Cu2FeAlO5 (P1) by r2SCAN+U -> magnetic moment 0.00 μB per atom